| Crystal | Symmetry | Case | Functional | Result |
|---|---|---|---|---|
| SbP | P-3m1 | - | r²SCAN+D3(BJ) | volume 27.6 Å³ per atom |
| CoRhTa | C2/m | - | r²SCAN | volume 13.8 Å³ per atom |
| F6NS2Sb | C2/m | - | DD-PBE0 | calculated lowest direct bandgap 5.169 eV |
| SrCaO2 | R-3m | - | HSE06 | calculated electronic band gap 4.93 eV |
| CSc3Si | Pm-3m | - | HSE06 | electronic density of states near the Fermi level (within about 0.4 eV) 0.369 states/eV per atom |
| La2O6SrZr | R-3 | - | SevenNet-l3i5 (machine-learned potential) | volume 16.5 Å³ per atom |
| Mg3SeTe3Zn | R3m | - | PBEsol | average electron effective mass 0.14 m₀ |
| Br3SnTl | R-3 | lattice parameters set to TlSnCl3 values | HSE06 | calculated electronic band gap 3.06 eV |
| CuPd2V | I4/mmm | - | WC | total magnetic moment per atom 0.00 μ_B/atom |
| LaLiTe2 | P-3m1 | - | GW (G₀W₀@r²SCAN) | calculated electronic band gap 1.92 eV |
| N4TiVZr2 | P3m1 | - | PBEsol | volume 10.3 Å³ per atom |
| Mg2CuSn | F-43m | on the lattice of Li2CuSn | PET-MAD-S 1.6 (machine-learned potential) | wavenumber of the lowest-lying optical phonon at the Brillouin zone centre (negative if imaginary) 143.2 cm-1 |